Simulation summary

compound; system; method; remark; atoms-in-molecules (AIM) Bader charge of Ni [e]; total Bader charge on the ligands [e]; Δz of the Ni atom (positive outward) [angstrom]; shortest bond length between the Ni atom and the surface [angstrom]; number of bonds still linking the Ni atom to the surface
NiCl2(10-14) + 1 NiCl2 unit; added Ni atom (originally bonded to 4 Cl) carrying 2 PMe3, 1.44 nm² cell; r²SCAN+rVV10; another spin state is close in energy; 0.57; 0.73; 1.13; 2.14; 2